- La2S3 (lanthanum(III) sulfide) (P2_1/m): GW (G₀W₀@r²SCAN) median ħω of optical transitions 6.343 eV
- SnGeSi2C2 (Pmm2), m/n superlattice, m = 2, n = 2: vdW-DF2 formation energy per atom 0.57 eV per atom
- Ca2ZnCdP2 (Cm), 1 + 1 superlattice: optB88-vdW calculated band gap 0.92 eV
- ScAgS2 (I-42d): PET-MAD-S 1.6 (machine-learned potential) average volume per atom 24.2 A^3/atom